crystal & space group & system & method & volume [Å³ per atom] \\
\hline
Al2BaO6Zr & P21/m & - & MACE-MPA-0 (machine-learned potential) & 14.7 \\
ordered Zr2Al0.5In0.5 & P-6m2 & - & PBEsol & 20.8 \\
Al12MoTa2W & Pmmm & - & PBEsol & 15.2 \\
Rb2MgZnH6 & Fm-3m & - & PET-OMat-S (machine-learned potential) & 13.2 \\
AlInO6Zn3 & R3m & (0001) plane strained biaxially by +1% & LAK & 11.9 \\
B6N5P & Cm & (001) plane strained biaxially by +2.4% & MACE-MPA-0 (machine-learned potential) & 7.1 \\
RuCo5Cu & P-6m2 & - & SevenNet-l3i5 (machine-learned potential) & 11.7 \\
HfN3Nb2 & P2/m & - & PBE & 11.1 \\